Computed values

1. Ir1 Si1 Y2 (Amm2, no. 38), [001] axis strained uniaxially by +1%: r2SCAN meta-GGA volume per atom 22.1 A^3/atom